Task: estimate the DD-PBE0 result for Nb substituting for Re in ReSrF₆ in #148 (1 in every 4 substituted).
Answer: computed energy gap between occupied and unoccupied states 5.625 eV, total spin moment ms of the cell 10 μB and largest single-site spin moment (m_max) 2.880 μB

Task: estimate the DFT-PBEsol result for neutral Ru on the Ir site (14-fold site) in Al₄NiIr₂Ru in #99 (32 atoms per supercell).
Answer: DOS within ~0.4 eV of EF 0.270 states/eV per atom

Task: estimate the DFT-PBEsol result for BaCoAuP in P4/nmm.
Answer: enthalpy of formation -0.7 eV atom⁻¹

Task: estimate the DFT (LDA) result for Co3Ni4 in I4/mmm.
Answer: DOS within ~0.4 eV of EF 1.315 states/eV per atom, spin polarisation near the Fermi level -54.76 % and largest single-site spin moment (m_max) 1.633 μB

Q: What does DFT-r2SCAN give for the (11-20) surface of Rb2K2CdP2 in R-3m (5.8 Å film)?
A: The valence band maximum below the vacuum level is 1.9 eV.

Task: estimate the MS0 result for RuNb₄Ta₅ in #123 (remark: doubtful: it includes the strain energy of another functional's geometry).
Answer: enthalpy of formation -0.1 eV atom⁻¹

Task: estimate the GLLB-SC result for ordered Mg₀.₂₅Cd₀.₇₅Se₀.₂₅S₀.₂₅Te₀.₅ in #8.
Answer: conduction-band effective mass 0.14 m0

Q: What does SG4 give for the (100) surface plane of TaTi in #129 (4.9 Å thin film)?
A: The E_vac − EF is 3.5 eV.